crystal  symmetry  functional  minimum optical phonon frequency ω_min at the Γ point (imaginary modes negative) [cm^-1]
MnNaRb2H6  P-3m1, trigonal  SevenNet-0 (machine-learned potential)  -477.1